Calculated properties

Formula; Symmetry; Functional; Theoretical bandgap energy [eV]
antifluorite Li2Se; Fm-3m; HSE06; 3.8
orthorhombic NaBC2O6; C2221, no. 20; r²SCAN; 6.4
NaPO3NH3; P63; r²SCAN; 5.9
tetragonal Ba2CoH5; I4mm, no. 107; HSE06; 0.3